Simulation summary

Compound; Symmetry; Theory; Conduction-band effective mass [m₀]
HfSe2IBr; C2; r2SCAN+D3(BJ); 0.69
GeAs4STe6; P-3m1; HSE; 0.17